Computed values

Task: estimate the r2SCAN+rVV10 result for LiAgCdSiO4 [I-4].
Answer: incompressibility 95 GPa